DFT results

According to LAK on r2SCAN geometries, an O atom (bonded to 2 In and 3 Zn; 2.65 Å from the defect) at interstitial H (charge +1; as a hydroxyl; nearest metals Zn at 2.5 Å, In at 2.6 Å, Zn at 2.6 Å, Zn at 2.6 Å and Zn at 2.6 Å) in a-InZnO (In:Zn = 1:3) (remark: such values missed their lab check; a learned potential made the glass) has a ¹⁷O quadrupole coupling constant (C_Q) of -1.95 MHz.
At the HSE06 on r2SCAN geometries level, an O atom (bonded to 2 In and 1 Ga at 1.85 to 2.17 Å) in amorphous InGaZnO4 of low density (4.75 g/cm³) (defect-free, quenched sample 8) (remark: such values missed their lab check; a learned potential made the glass) shows a ¹⁷O quadrupole coupling constant (C_Q) of 5.99 MHz.
At the HSE06 on r2SCAN geometries level, an O atom (bonded to 4 In; 2.89 Å from the defect) at an O vacancy holding one H (charge +1; as H on metal; the missing O was bonded to 3 In; nearest metals In at 1.9 Å, In at 2.3 Å, In at 2.4 Å, In at 3.4 Å and In at 4.0 Å) in In<sub>2</sub>O<sub>3</sub> in the amorphous phase (remark: such values missed their lab check; a learned potential made the glass) shows a ¹⁷O quadrupole coupling constant (C_Q) of 1.27 MHz.
At the r2SCAN with semicore states level, an O atom (bonded to 3 In and 1 Zn at 2.00 to 2.33 Å) in amorphous indium gallium zinc oxide with an atomic ratio of In:Ga:Zn = 3:1:2 (melt-quench model no. 1, without defects) (remark: such values missed their lab check; a learned potential made the glass; the sign means little, as η is near 1) shows a ¹⁷O quadrupole coupling constant (C_Q) of -2.58 MHz.
At the r2SCAN with semicore states level, an O atom (bonded to 1 In and 3 Zn at 1.96 to 2.21 Å) in a-InZnO (In:Zn = 1:2) (melt-quench model no. 1, without defects) (remark: such values missed their lab check; a learned potential made the glass) shows a ¹⁷O quadrupole coupling constant (C_Q) of 4.51 MHz.
At the HSE06 on r2SCAN geometries level, an O atom (bonded to 1 In and 3 Zn; 3.47 Å from the defect) at interstitial H (charge -1; as H on metal; nearest metals Zn at 1.6 Å, Zn at 1.8 Å, In at 2.9 Å, Zn at 3.0 Å and In at 3.3 Å) in amorphous In-Ga-Zn oxide (In:Ga:Zn = 1:1:4) (remark: such values missed their lab check; a learned potential made the glass; usually not the lowest form at this charge) shows a ¹⁷O quadrupole coupling constant (C_Q) of -4.21 MHz.
According to LAK on r2SCAN geometries, an O atom (bonded to 2 Ga and 1 Zn; 3.87 Å from the defect) at interstitial H (charge -1; as a hydroxyl; nearest metals In at 2.6 Å, Ga at 2.6 Å, In at 2.6 Å, Ga at 2.9 Å and Ga at 3.3 Å) in amorphous indium gallium zinc oxide with an atomic ratio of In:Ga:Zn = 1:2:1 (remark: such values missed their lab check; a learned potential made the glass; metals trap two of the electrons, and in HSE06 such forms are almost never as stable as charge +1; includes a lasting rearrangement of the glass; the sign means little, as η is near 1) has a ¹⁷O quadrupole coupling constant (C_Q) of 3.71 MHz.
According to HSE06 on r2SCAN geometries, an O atom (bonded to 2 In and 2 Zn at 1.92 to 2.35 Å) in amorphous indium gallium zinc oxide with an atomic ratio of In:Ga:Zn = 4:2:3 (melt-quench model no. 4, without defects) (remark: such values missed their lab check; a learned potential made the glass) has a ¹⁷O quadrupole coupling constant (C_Q) of 4.75 MHz.
At the DFT (r2SCAN) level, an O atom (bonded to 2 In and 2 Zn; 3.16 Å from the defect) at an O vacancy holding one H (charge -1; as H on metal; the missing O was bonded to 3 In; nearest metals In at 1.9 Å, In at 2.0 Å, In at 2.4 Å, In at 2.7 Å and Zn at 4.0 Å) in amorphous In-Zn oxide (In:Zn = 5:1) (remark: such values missed their lab check; a learned potential made the glass; the structure isn't a minimum in HSE06; it may ionize in a larger cell; metals trap two of the electrons, and in HSE06 such forms are almost never as stable as charge +1) shows a ¹⁷O quadrupole coupling constant (C_Q) of -2.42 MHz and an asymmetry η<sub>Q</sub> of the quadrupole coupling tensor of 0.13.
At the HSE06 on r2SCAN geometries level, an O atom (bonded to 3 Ga; 2.68 Å from the defect) at an O vacancy holding two H (charge 0; as two H on metals; the missing O was bonded to 3 Ga; nearest metals Ga at 1.7 Å, Ga at 1.9 Å, Ga at 2.1 Å, Ga at 2.9 Å and Ga at 3.2 Å) in amorphous Ga2O3 (remark: such values missed their lab check; a learned potential made the glass) shows a ¹⁷O quadrupole coupling constant (C_Q) of 5.85 MHz.
According to LAK on r2SCAN geometries, an O atom (bonded to 3 In and 1 Zn at 2.07 to 2.44 Å) in amorphous In-Ga-Zn oxide (In:Ga:Zn = 3:2:1) (defect-free, quenched sample 2) (remark: such values missed their lab check; a learned potential made the glass) has a ¹⁷O quadrupole coupling constant (C_Q) of 2.74 MHz.
According to DFT (r2SCAN), an O atom (bonded to 2 In and 2 Ga; 2.71 Å from the defect) at an O vacancy holding one H (charge -1; as H on metal; the missing O was bonded to 1 In and 2 Ga; nearest metals Ga at 1.9 Å, Ga at 2.0 Å, In at 2.2 Å, In at 3.1 Å and Ga at 3.2 Å) in a-InGaO (In:Ga = 1:1) (remark: such values missed their lab check; a learned potential made the glass; it may ionize in a larger cell; metals trap two of the electrons, and in HSE06 such forms are almost never as stable as charge +1) has a ¹⁷O quadrupole coupling constant (C_Q) of -1.72 MHz and an asymmetry η<sub>Q</sub> of the quadrupole coupling tensor of 0.79.
At the HSE06 on r2SCAN geometries level, an O atom (bonded to 4 In; 3.29 Å from the defect) at an O vacancy (charge +2; the missing O was bonded to 3 In; nearest metals In at 2.2 Å, In at 2.3 Å, In at 2.3 Å, In at 3.6 Å and In at 3.6 Å) in a-InGaO (In:Ga = 3:1) (remark: such values missed their lab check; a learned potential made the glass) shows a ¹⁷O quadrupole coupling constant (C_Q) of 2.49 MHz.
According to LAK on r2SCAN geometries, an O atom (bonded to 3 In and 1 Ga; 3.09 Å from the defect) at an O vacancy holding one H (charge +1; as H on metal; the missing O was bonded to 3 In; nearest metals In at 2.1 Å, In at 2.1 Å, In at 2.1 Å, Ga at 3.5 Å and In at 3.8 Å) in amorphous indium gallium zinc oxide with an atomic ratio of In:Ga:Zn = 3:1:1 (remark: such values missed their lab check; a learned potential made the glass) has a ¹⁷O quadrupole coupling constant (C_Q) of -1.78 MHz.
At the HSE06 on r2SCAN geometries level, an O atom (bonded to 1 In, 1 Ga and 1 Zn; 3.90 Å from the defect) at interstitial H (charge +1; as a hydroxyl; nearest metals In at 2.6 Å, In at 2.8 Å, Ga at 2.8 Å, In at 2.9 Å and Ga at 3.1 Å) in amorphous In-Ga-Zn oxide (In:Ga:Zn = 2:1:1) (remark: such values missed their lab check; a learned potential made the glass) shows a ¹⁷O quadrupole coupling constant (C_Q) of 5.47 MHz.
According to DFT (r2SCAN), an O atom (neighbours Zn at 1.98 Å (which has 3 O), In at 2.08 Å (6 O), In at 2.16 Å (6 O); 3.37 Å from the defect) at an O vacancy (charge 0; the missing O was bonded to 1 In and 2 Zn; nearest metals In at 1.8 Å, Zn at 1.8 Å, Zn at 2.2 Å, Zn at 2.8 Å and In at 3.4 Å) in amorphous indium gallium zinc oxide with an atomic ratio of In:Ga:Zn = 1:1:2 (remark: such values missed their lab check; a learned potential made the glass) has a ¹⁷O quadrupole coupling constant (C_Q) of 3.10 MHz and an asymmetry η<sub>Q</sub> of the quadrupole coupling tensor of 0.79.
At the HSE06 on r2SCAN geometries level, an O atom (bonded to 4 In; 2.72 Å from the defect) at an O vacancy holding one H (charge +1; as H on metal; the missing O was bonded to 3 In and 1 Ga; nearest metals In at 2.2 Å, In at 2.3 Å, Zn at 2.8 Å, In at 2.8 Å and Ga at 3.3 Å) in amorphous indium gallium zinc oxide with an atomic ratio of In:Ga:Zn = 4:1:1 (remark: such values missed their lab check; a learned potential made the glass) shows a ¹⁷O quadrupole coupling constant (C_Q) of 2.30 MHz.
According to LAK on r2SCAN geometries, an O atom (bonded to 1 In and 3 Zn; 2.89 Å from the defect) (the lower in coupling of 2 such) at an O vacancy holding one H (charge +1; as H on metal; the missing O was bonded to 1 In and 4 Zn; nearest metals Zn at 1.8 Å, Zn at 2.2 Å, In at 2.2 Å, Zn at 2.6 Å and Zn at 2.7 Å) in a-InZnO (In:Zn = 1:5) (remark: such values missed their lab check; a learned potential made the glass) has a ¹⁷O quadrupole coupling constant (C_Q) of -2.45 MHz.
At the DFT (r2SCAN) level, an O atom (bonded to 2 In and 1 Ga at 1.85 to 2.11 Å) in amorphous indium gallium zinc oxide with an atomic ratio of In:Ga:Zn = 2:2:1 (melt-quench model no. 4, without defects) (remark: such values missed their lab check; a learned potential made the glass) shows a ¹⁷O quadrupole coupling constant (C_Q) of 4.56 MHz and an asymmetry η<sub>Q</sub> of the quadrupole coupling tensor of 0.23.
According to HSE06 on r2SCAN geometries, an O atom (bonded to 2 Ga and 1 Zn at 1.83 to 2.17 Å) in amorphous In-Ga-Zn oxide (In:Ga:Zn = 1:3:2) (defect-free, quenched sample 2) (remark: such values missed their lab check; a learned potential made the glass) has a ¹⁷O quadrupole coupling constant (C_Q) of 4.26 MHz.
According to HSE06 on r2SCAN geometries, an O atom (bonded to 3 In; 3.81 Å from the defect) at an O vacancy holding two H (charge 0; as two H on metals; the missing O was bonded to 3 In and 1 Zn; nearest metals In at 1.9 Å, In at 2.5 Å, In at 2.5 Å, Zn at 2.6 Å and In at 3.6 Å) in amorphous indium gallium zinc oxide with an atomic ratio of In:Ga:Zn = 5:1:3 (remark: such values missed their lab check; a learned potential made the glass) has a ¹⁷O quadrupole coupling constant (C_Q) of 4.71 MHz.
At the LAK on r2SCAN geometries level, an O atom (bonded to 1 In and 2 Ga at 1.85 to 2.28 Å) in amorphous In-Ga oxide (In:Ga = 1:2) (defect-free, quenched sample 1) (remark: such values missed their lab check; a learned potential made the glass) shows a ¹⁷O quadrupole coupling constant (C_Q) of 4.15 MHz.
According to HSE06 on r2SCAN geometries, an O atom (bonded to 2 In, 1 Ga and 1 Zn; 2.77 Å from the defect) at an O vacancy holding one H (charge +1; as H on metal; the missing O was bonded to 1 In, 1 Ga and 2 Zn; nearest metals Ga at 1.8 Å, Zn at 2.0 Å, Zn at 2.4 Å, In at 2.6 Å and Zn at 3.5 Å) in amorphous In-Ga-Zn oxide (In:Ga:Zn = 2:1:3) (remark: such values missed their lab check; a learned potential made the glass) has a ¹⁷O quadrupole coupling constant (C_Q) of 2.72 MHz.
According to LAK on r2SCAN geometries, an O atom (of a hydroxyl; neighbours Ga at 2.06 Å (which has 5 O), Zn at 2.07 Å (4 O), In at 2.36 Å (5 O); H at 0.976 Å; 0.98 Å from the defect) at an O vacancy holding two H (charge +2; as one H on metal and a hydroxyl; the missing O was bonded to 1 In, 1 Ga and 1 Zn; nearest metals Ga at 2.1 Å, Zn at 2.5 Å, In at 2.7 Å, Zn at 3.3 Å and Ga at 3.5 Å) in amorphous indium gallium zinc oxide with an atomic ratio of In:Ga:Zn = 1:3:6 (remark: such values missed their lab check; a learned potential made the glass) has a ¹⁷O quadrupole coupling constant (C_Q) of -5.87 MHz and an asymmetry η<sub>Q</sub> of the quadrupole coupling tensor of 0.47.